{"compound": "InAlGa2P2Sb2", "space_group": "P1, No. 1", "method": "r²SCAN", "bulk elastic modulus [GPa]": 65}
{"compound": "W3VS5Se3", "space_group": "Pm, No. 6", "system": "neutral missing selenium atom (site 1 of 3), pure-element reservoirs, 24-atom supercell", "method": "rVV10", "formation energy [eV]": 2.76}
{"compound": "Y5TiN6", "space_group": "C2/m, No. 12", "system": "sulfur on the nitrogen site (site 1 of 2), 1-in-18 replacement", "method": "HSE", "DOS near EF (about ±0.4 eV) [states/eV per atom]": 0.164}
{"compound": "Ag4Hg2SeSI4", "space_group": "Cm, No. 8", "method": "MGGAC", "CBM effective mass [m_e]": 0.29}
{"compound": "Y4PoTe3", "space_group": "Pm-3m, No. 221", "method": "GGA-PBEsol", "DOS near EF (about ±0.4 eV) [states/eV per atom]": 0.556, "maximum zone-centre vibrational frequency of the computational cell [cm-1]": 174.2}
{"compound": "Pb5GeSe6", "space_group": "P-62m", "method": "GGA-PBEsol", "remark": "doubtful: the cell and its end members may not have kept one structure", "mixing energy relative to PbSe and GeSe in the P63/mmc structure [meV atom⁻¹]": 14.12}
{"compound": "Cu2HPS4", "space_group": "P1, No. 1", "method": "GGA-PBEsol", "bulk elastic modulus [GPa]": 51}
{"compound": "SrCaMgAsSb", "space_group": "Cmc21", "system": "(100) surface, 6.7 Å film", "method": "BLYP", "remark": "doubtful: it includes the strain energy of another functional's geometry", "E_surf [J m⁻²]": 0.73}
{"compound": "In5PAs2Sb2", "space_group": "Imm2, No. 44", "system": "(100) surface plane, slab thickness = 6.6 Å", "method": "GGA-PBEsol", "ionization potential (IP) [eV]": 4.84}
{"compound": "CeRuSn", "space_group": "C2/m, No. 12", "system": "(001) surface plane, slab thickness = 19.2 Å", "method": "MGGAC", "remark": "doubtful: the average over energy may be far from the value at the Fermi level itself, and can even change the other way", "DOS near EF (about ±0.2 eV) [states/eV per atom]": 0.802}
{"compound": "La3LuCr4C2Si4", "space_group": "Amm2, No. 38", "method": "r²SCAN+rVV10", "formation energy per atom [eV atom⁻¹]": -0.41}
{"compound": "HgZnC4N4Se4", "space_group": "I-4, No. 82", "method": "DD-r²SCANH", "calculated largest spacing between adjacent energy levels near the Fermi level [eV]": 4.357, "calculated energy gap between occupied and unoccupied states [eV]": 4.357}
{"compound": "Ba2SrCaTi4O12", "space_group": "I4mm, No. 107", "method": "r²SCAN+rVV10", "remark": "doubtful", "CBM effective mass [m_e]": 0.63}
{"compound": "Nb2WS4Se2", "system": "sheet", "method": "HSEsol", "remark": "doubtful", "work function [eV]": 6.29}
{"compound": "MgCuP", "space_group": "P63mc", "system": "(11-20) surface, 7.9 Å film", "method": "r²SCAN+rVV10", "calculated minimum direct band gap [eV]": 1.335}
{"compound": "Li2AlGaTe4", "space_group": "I-4, No. 82", "method": "r²SCAN+D3(BJ)", "mh* (harmonic average over directions) [m_e]": 0.420}